Calculated properties

- bare (001) surface of monoclinic HfO₂, surface Hf atom (bonded to 4 O, and to 2 F of the adsorbate; 0.8 Å below the adsorbate-free surface's top heavy atom) beside reacted BF3 (split into BF2 (on Hf and O) and F (on Hf)), θ = 0.95 nm⁻²: r2SCAN+rVV10 (remark: the surface is metastable, as it has a lower form; other products may be lower) shortest bond length Hf-O 1.91 Å, longest bond length Hf-O 2.18 Å, shortest bond length Hf-F (to the adsorbate) 2.06 Å, longest bond length Hf-F (to the adsorbate) 2.12 Å